DFT results

When VN [Fm-3m] (in tension along [110], other stresses relaxed) is calculated with DFT (r2SCAN) (remark: in r2SCAN the structure is unstable, or nearly so, even before it's strained), the volume change (at 30% tensile strain) is 13.2 %, the volume change (at 32.5% tensile strain) is 15.0 %, the volume change (at 35% tensile strain) is 17.0 %, the volume change (at 37.5% tensile strain) is 18.9 %, the volume change (at 40% tensile strain) is 20.9 % and the volume change (at 42.5% tensile strain) is 22.9 %.
When the band of the W-F stretch of F bonded to W (one mode per cell) at the reacting site after the step WF6 → WF5* + F* on Ru(0001), with a quarter layer of O in hcp hollows (2×2) (1.0 nm² supercell) is calculated with DFT (PBEsol) (remark: not checked against measurements; the product may have lower forms), the infrared intensity (per cell, field normal to the surface) is 23 km/mol.
When Pd substituting for Si in ruthenium monosilicide (RuSi) [Pm$\bar{3}$m] (rich limits from the elemental reference phases or the onset of spontaneous vacancy formation, neglecting secondary compound phases) is calculated with RPBE on r2SCAN geometries (remark: not checked against measurements; may not be converged with the cell's size), the solution energy (Ru-rich, Pd from bulk Pd) is 1.22 eV and the solution energy (Si-rich, Pd from bulk Pd) is 1.69 eV.
When a vanadium interstitial in bixbyite indium sesquioxide [Ia$\bar{3}$] (lowest-energy state along the hop path) is calculated with DFT (PBEsol) (remark: a doubtful electronic state; not checked against measurements), the relaxation volume (charge +3, Fermi level at the valence band top) is 17.2 Å³ and the relaxation volume (charge +3, Fermi level at the conduction band bottom) is 33.2 Å³.